First-principles data

Fe2Ru(CN)6 (P-31m) | r2SCAN | magnetic moment 0.0 μ_B/atom
Li6SiS4I2 (Cc) | r2SCAN | magnetic moment 0.0 μ_B/atom
OsFeO4 (Pnc2) | r²SCAN+U | magnetic moment 0.0 μ_B/atom
Sr2NF (Fd-3m) | r2SCAN | magnetic moment 0.0 μ_B/atom
half-Heusler SnPdZr | PBEsol | magnetic moment 0.0 μ_B/atom
YCuSn (P63mc) | r2SCAN | magnetic moment 0.0 μ_B/atom
Pb(BF4)F (P4/nmm) | r2SCAN | magnetic moment 0.0 μ_B/atom
SnIr2La4Ba (I4/mcm) | PBE | magnetic moment 0.0 μ_B/atom
RbLi6Se3 (R-3m) | r2SCAN | magnetic moment 0.0 μ_B/atom
Mn2CaSrO4 (R-3m) | r²SCAN+U | magnetic moment 0.0 μ_B/atom
AuCsI2 (I4/mcm) | PBE | magnetic moment 0.0 μ_B/atom
Co8Mn5Ge3 (I4/mmm) | r2SCAN | magnetic moment 1.4 μ_B/atom